DFT results

[r2SCAN+rVV10] tetragonal (P42/nmc) HfO₂ co-doped with 3.12 at.% Y and 3.12 at.% Nb (cation basis), σ = 0, single SQS configuration, Hf₃₀YNbO₆₄: ⟨Z*⟩ of Y = 3.98 e, ⟨Z*⟩ of Hf = 5.29 e, ⟨Z*⟩ of Nb = 5.96 e, ⟨Z*⟩ of O = -2.63 e